Simulation summary

We ran SevenNet-l3i5 (machine-learned potential) on the (10-11) surface of CaZn2Bi2 (P-3m1) (3.5 Å film) and found that its surface energy is 0.29 J/m2.
We ran r2SCAN on the (11-20) face of WRuNiSi3 (tungsten ruthenium nickel silicide) (#160) (film 3.9 angstroms in thickness) and found that its surface energy is 1.92 J/m2.
When the (100) face of intermetallic NbWMo3 (#107) (film 7.9 angstroms in thickness) is calculated with r2SCAN+SOC (remark: doubtful: it includes the strain energy of another functional's geometry), the surface energy is 3.61 J/m2.
When the (11-20) face of TaFeGe (tantalum iron germanide) (#186) (film 8.1 angstroms in thickness) is calculated with PBEsol (remark: doubtful), the surface energy is 2.38 J/m2.
When the (11-20) face of intermetallic Ir3Co (#187) (film 6.7 angstroms in thickness) is calculated with optB88-vdW (remark: doubtful: it includes the strain energy of another functional's geometry), the surface energy is 3.45 J/m2.
When the (010) surface of TiV6Mo5 (Cmmm) (6.5 Å film) is calculated with r2SCAN+SOC, the surface energy is 2.87 J/m2.
We ran PBEsol on the (100) face of Pd2CaGeSi (#107) (film 4.2 angstroms in thickness) and found that its surface energy is 1.20 J/m2.
We ran HSE06 on the (11-20) face of ScZrN2 (scandium zirconium nitride) (#166) (film 4.8 angstroms in thickness) (remark: doubtful: it includes the strain energy of another functional's geometry) and found that its surface energy is 3.13 J/m2.
When the (100) surface of Mo2As3 (P21/m) (12.0 Å film) is calculated with r2SCAN, the surface energy is 0.93 J/m2.
When the (010) face of Al3Cu2NiHf2Sc (#38) (film 16.7 angstroms in thickness) is calculated with r2SCAN, the surface energy is 2.26 J/m2.
We ran PBEsol on the (110) face of Cs2TcBr6 (cesium technetium bromide) (#225) (film 3.7 angstroms in thickness) and found that its surface energy is 0.13 J/m2.
We ran optB88-vdW on the (11-20) face of Hf4InGaN2 (hafnium indium gallium nitride) (#187) (film 4.8 angstroms in thickness) (remark: doubtful: it includes the strain energy of another functional's geometry) and found that its surface energy is 1.96 J/m2.
We ran HSE06 on the (001) surface of ZnInGa (C2/m) (11.9 Å film) (remark: doubtful: it includes the strain energy of another functional's geometry) and found that its surface energy is 0.75 J/m2.
When the (010) surface of Zn5S2SeTe2 (Cm) (6.0 Å film) is calculated with LDA (remark: doubtful: it includes the strain energy of another functional's geometry), the surface energy is 0.55 J/m2.
When the (11-20) face of MgHg3ZnTe5 (magnesium mercury zinc telluride) (#160) (film 6.8 angstroms in thickness) is calculated with r2SCAN+D3(BJ) (remark: doubtful: it includes the strain energy of another functional's geometry), the surface energy is 0.33 J/m2.
We ran SevenNet-l3i5 (machine-learned potential) on the (010) face of SnGeTe2 (#8) (film 8.6 angstroms in thickness) and found that its surface energy is 0.22 J/m2.
When the (110) face of intermetallic Co4NiAl5 (#123) (film 4.0 angstroms in thickness) is calculated with MACE-MPA-0 (machine-learned potential), the surface energy is 2.09 J/m2.
We ran LDA on the (110) face of intermetallic Ca2AuGa (#123) (film 5.0 angstroms in thickness) (remark: doubtful: it includes the strain energy of another functional's geometry) and found that its surface energy is 0.91 J/m2.
When the (010) surface of AgCuNiSn (Ama2) (8.9 Å film) is calculated with SG4 (remark: doubtful: it includes the strain energy of another functional's geometry), the surface energy is 1.06 J/m2.
We ran BEEF-vdW on the (001) face of intermetallic Ir2In5 (#15) (film 7.6 angstroms in thickness) (remark: doubtful: it includes the strain energy of another functional's geometry) and found that its surface energy is 0.72 J/m2.
When the (110) surface of Ta3Mo2 (I4/mmm) (4.5 Å film) is calculated with HSE06 (remark: doubtful: it includes the strain energy of another functional's geometry), the surface energy is 2.89 J/m2.
We ran PET-OMat-S (machine-learned potential) on the (10-10) face of CaPtGe (calcium platinum germanide) (#189) (film 12.1 angstroms in thickness) and found that its surface energy is 0.86 J/m2.
When the (100) face of intermetallic TiIrAu (#12) (film 8.7 angstroms in thickness) is calculated with PET-OMAD-S (machine-learned potential), the surface energy is 1.97 J/m2.
When the (11-20) face of Pt2AgB (platinum silver boride) (#160) (film 9.1 angstroms in thickness) is calculated with r2SCAN+rVV10 (remark: doubtful: it includes the strain energy of another functional's geometry), the surface energy is 1.69 J/m2.
When the (001) face of wilkmanite (Ni3Se4) (#12) (film 10.5 angstroms in thickness) is calculated with r2SCAN, the surface energy is 0.92 J/m2.
When the (11-20) face of intermetallic CoCu2 (#187) (film 6.2 angstroms in thickness) is calculated with r2SCAN, the surface energy is 2.02 J/m2.
We ran PBEsol+D3(BJ) on the (100) face of AlSiP3 (#62) (film 8.8 angstroms in thickness) (remark: doubtful: it includes the strain energy of another functional's geometry) and found that its surface energy is 1.20 J/m2.
We ran PET-OMat-S (machine-learned potential) on the (010) face of intermetallic VMo (#59) (film 13.0 angstroms in thickness) and found that its surface energy is 2.68 J/m2.
When the (010) face of NaBi2NbO6 (sodium bismuth niobium oxide) (#14) (film 12.1 angstroms in thickness) is calculated with MACE-MPA-0 (machine-learned potential), the surface energy is 0.45 J/m2.
When the (110) face of intermetallic La5Cu4Zn (#123) (film 10.2 angstroms in thickness) is calculated with r2SCAN+D4 (remark: doubtful: it includes the strain energy of another functional's geometry), the surface energy is 0.90 J/m2.
We ran HISS on the (100) face of TiCo2NiSi2 (titanium cobalt nickel silicide) (#31) (film 5.4 angstroms in thickness) (remark: doubtful: it includes the strain energy of another functional's geometry) and found that its surface energy is 2.54 J/m2.
When the (10-10) face of intermetallic ErCuPb (#186) (film 3.9 angstroms in thickness) is calculated with SevenNet-0 (machine-learned potential), the surface energy is 1.01 J/m2.